Computed values

We ran r2SCAN+rVV10 on ZnGeO3 (Pmma) (remark: without LO-TO splitting) and found that its highest Γ-point phonon frequency is 870 cm⁻¹.